crystal	case	functional	remark	²H quadrupolar coupling constant (C_Q) [MHz]	η$_Q$
a-InGaO (In:Ga = 1:5)	H atom (neighbours Ga at 1.57 Å (which has 4 O), In at 2.08 Å (5 O); nearest O at 2.54 and 2.56 Å) at interstitial H (charge -1; as H on metal; nearest metals Ga at 1.6 Å, In at 2.1 Å, Ga at 3.0 Å, Ga at 3.0 Å and Ga at 3.3 Å)	DFT-r2SCAN	such values missed their lab check, which had only other elements; a learned potential made the glass; usually not the lowest form at this charge	0.073	0.41
amorphous InGaZnO$_4$ cooled from the melt at 270 K/ps	H atom (neighbours Zn at 1.55 Å (which has 2 O), Zn at 1.88 Å (4 O); nearest O at 2.43 and 2.64 Å) at an O vacancy with one H 2.1 Å away (charge -1; as H on metal; the missing O was bonded to 1 Ga and 3 Zn; the metals nearest to the vacant site are Ga at 1.7 Å, Zn at 1.8 Å, Zn at 2.0 Å, Zn at 2.6 Å and Zn at 2.7 Å)	LAK on r2SCAN geometries	such values missed their lab check, which had only other elements; a learned potential made the glass; it may ionize in a larger cell; metals trap two of the electrons, and in HSE06 such forms are almost never as stable as charge +1; includes a lasting rearrangement of the glass	0.095	0.03
amorphous phase of In-Ga-Zn-O with 4:1:1 cation stoichiometry	H atom (neighbours Zn at 1.64 Å (which has 4 O), In at 1.86 Å (4 O); nearest O at 2.44 and 2.53 Å) at interstitial H (charge -1; as H on metal; nearest metals Zn at 1.6 Å, In at 1.9 Å, Ga at 2.8 Å, In at 2.9 Å and Ga at 3.0 Å)	HSE06 on r2SCAN geometries	such values missed their lab check, which had only other elements; a learned potential made the glass; usually not the lowest form at this charge; includes a lasting rearrangement of the glass	0.053	0.76
amorphous phase of In-Ga-Zn-O with 10:1:1 cation stoichiometry	H atom (neighbours In at 1.76 Å (which has 4 O); nearest O at 2.79 and 2.87 Å) at interstitial H (charge -1; as H on metal; nearest metals In at 1.8 Å, In at 2.8 Å, Zn at 2.9 Å, Ga at 3.2 Å and In at 3.2 Å)	LAK on r2SCAN geometries	such values missed their lab check, which had only other elements; a learned potential made the glass; usually not the lowest form at this charge; includes a lasting rearrangement of the glass	0.054	0.06
amorphous phase of In-Ga-Zn-O with 2:1:2 cation stoichiometry	H atom (of a hydroxyl; nearest O at 0.989 and 1.76 Å; its O has Ga at 1.92 Å (which has 4 O), In at 2.15 Å (6 O)) at an O vacancy holding two H (charge +2; as one H on metal and a hydroxyl; the missing O was bonded to 1 In, 1 Ga and 1 Zn; nearest metals Ga at 1.7 Å, In at 2.3 Å, Zn at 2.4 Å, In at 3.3 Å and Zn at 3.4 Å)	LAK on r2SCAN geometries	such values missed their lab check, which had only other elements; a learned potential made the glass	0.219	0.09
a-GaZnO (Ga:Zn = 1:1)	H atom (of a hydroxyl; nearest O at 1.027 and 1.59 Å; its O has Ga at 1.91 Å (which has 4 O), Zn at 2.03 Å (4 O), Zn at 2.12 Å (4 O)) at interstitial H (charge -1; as a hydroxyl; nearest metals Zn at 2.5 Å, Ga at 2.5 Å, Zn at 2.5 Å, Ga at 2.6 Å and Ga at 3.0 Å)	LAK on r2SCAN geometries	such values missed their lab check, which had only other elements; a learned potential made the glass; metals trap two of the electrons; includes a lasting rearrangement of the glass	0.138	0.03
amorphous phase of In-Ga-Zn-O with 2:1:3 cation stoichiometry	H atom (neighbours In at 1.78 Å (which has 4 O), In at 2.36 Å (5 O); nearest O at 2.45 and 2.60 Å) at an O vacancy holding two H (charge +2; as one H on metal and a hydroxyl; the missing O was bonded to 3 In and 1 Zn; nearest metals In at 2.0 Å, Zn at 2.3 Å, In at 2.4 Å, In at 2.8 Å and Zn at 2.8 Å)	HSE06 on r2SCAN geometries	such values missed their lab check, which had only other elements; a learned potential made the glass	0.049	0.22
a-GaZnO (Ga:Zn = 2:1)	H atom (neighbours Ga at 1.58 Å (which has 3 O), Zn at 1.78 Å (4 O); nearest O at 2.38 and 2.61 Å) at an O vacancy holding two H (charge +2; as one H on metal and a hydroxyl; the missing O was bonded to 2 Ga and 2 Zn; nearest metals Ga at 1.7 Å, Ga at 2.3 Å, Zn at 2.4 Å, Zn at 2.5 Å and Ga at 3.5 Å)	HSE06 on r2SCAN geometries	such values missed their lab check, which had only other elements; a learned potential made the glass	0.095	0.19